Calculated properties

- As16S17 (P2, No. 3): r2SCAN, static, by perturbation theory static Kurtz–Perry effective NLO coefficient d_KP 10.01 pm/V, largest zero-frequency second-harmonic coefficient d for co-polarized fields 16.76 pm/V
- NbZrO4F (Cc, No. 9): r2SCAN, static, by perturbation theory static Kurtz–Perry effective NLO coefficient d_KP 5.762 pm/V, largest zero-frequency second-harmonic coefficient d for co-polarized fields 12.58 pm/V
- SnZn2Se4 (I-4, No. 82): r2SCAN, static, by perturbation theory static Kurtz–Perry effective NLO coefficient d_KP 44.08 pm/V, largest zero-frequency second-harmonic coefficient d for co-polarized fields 60.22 pm/V
- chalcopyrite GaAgSe2: r2SCAN, static, by perturbation theory static Kurtz–Perry effective NLO coefficient d_KP 40.326 pm/V, largest zero-frequency second-harmonic coefficient d for co-polarized fields 55.10 pm/V
- ordered Mg0.5Hg0.5Te (I-42d, No. 122): r2SCAN, static, by perturbation theory static Kurtz–Perry effective NLO coefficient d_KP 72.45 pm/V, largest zero-frequency second-harmonic coefficient d for co-polarized fields 98.98 pm/V